Calculated properties

cubic IrAl (Pm-3m, no. 221), F bound to the Al vacancy, F coordinated by 8 Ir and 6 Al / r2SCAN (remark: the real crystal is probably full of vacancies, unlike this ideal one) / shortest F-Ir distance 2.67 Å / shortest F-Al distance 2.93 Å / distance of F from the nearest ideal Al site (a vacated one) 0.00 Å
IrO2 (P42/mnm), interstitial F, most stable site, F next to 2 Ir and 6 O / r2SCAN / shortest F-Ir distance 1.95 Å / shortest F-O distance 2.12 Å / distance of F from the nearest ideal O site 1.53 Å